AlTaO4 (Cmc21), on the lattice of ScTaO4 by PBE (remark: doubtful: the result may have an error that comes from the set-up or the analysis) → mean distance d_avg of the 7 nearest atoms from the Al site 2.287 Å